Si (silicon), substitutional Au adjacent to a Mn interstitial, charge 0, spin 2, about Cs symmetry, nucleus: Au with 4 Si at 2.33 to 2.47 Å and 1 Mn at 2.54 Å, part of the defect, 2.54 Å from the atom with the most spin
functional: r²SCAN on HSE06 geometries
remark: transition-metal guests' couplings missed their lab check; sensitive to the k-mesh; rough, as it's sensitive to the k-mesh; the orbital term is left out, and may be large
isotropic part of the ¹⁹⁷Au hyperfine tensor: 9.27 MHz
gold-197 anisotropic hf parameter b (A∥ = a + 2b): -2.97 MHz